Simulation summary

N12-SX gives a (11-20)-oriented InAl3P2Sb2 surface (R3m, no. 160) (4.2 Å slab) an ionization energy of 5.70 eV.
AM05 predicts that IrCo3Si2 (Pmc2_1, no. 26) has a D(E) averaged from about 0.4 eV below to about 0.4 eV above EF of 0.929 states/eV per atom, a spin polarization around the Fermi energy of -16.14 % and a maximum atom-resolved spin moment of 0.780 Bohr magnetons.
GGA-PBEsol gives a (110)-oriented AuAlS2 surface (P2/c, no. 13) (6.3 Å slab) a surface energy of 0.53 J/m2.
HSE06 hybrid DFT gives tantalum at the titanium position (Ta_Ti) in Ti2FePt (P4/mmm, no. 123) (1 in every 16 substituted) (remark: doubtful: it includes the strain energy of another functional's geometry) a substitution energy of 0.59 eV.
AM05 predicts that lutetium at the cadmium position (Lu_Cd) in monteponite (CdO) (6.25% Lu doping) has a D(E) averaged from about 0.4 eV below to about 0.4 eV above EF of 0.039 states/eV per atom.
r2SCAN+rVV10 gives W2N3 (P63/mmc) a D(E) averaged from about 0.2 eV below to about 0.2 eV above EF of 0.360 states/eV per atom.
MACE-MPA-0 (machine-learned potential) gives SrSn2O3 (Cmcm, no. 63) an E_f of -1.97 eV per atom.
r2SCAN meta-GGA predicts that a (110)-oriented Mn2CoSn surface (F-43m, no. 216) (4.2 Å slab) has a magnetization M of 2.33 μB per atom.
r2SCAN+rVV10 predicts that indium at the gallium position (In_Ga) in MnCu2Ga (P4/mmm, no. 123) (1 in every 8 substituted) has a substitution energy of 0.72 eV.
GGA-PBEsol predicts that the (010) surface of MgCu2O3 (Pmmn) (9.3 Å film) has a mean nearest-neighbour distance of 1.966 Å, a film thickness measured between the outermost atomic centers of 7.463 Å and a minimum interatomic distance of 1.923 Å.
r2SCAN meta-GGA predicts that a (101)-oriented Al8Si surface (I4/mmm, no. 139) (3.6 Å slab) has a mean nearest-neighbour distance of 2.755 Å, a film thickness measured between the outermost atomic centers of 2.546 Å and a minimum interatomic distance of 2.726 Å.
GGA-PBEsol gives RbKCuAs (P2_1/m, no. 11) a theoretical largest Eg near the Fermi energy of 1.078 eV and a theoretical highest occupied to lowest unoccupied eigenvalue gap of 1.078 eV.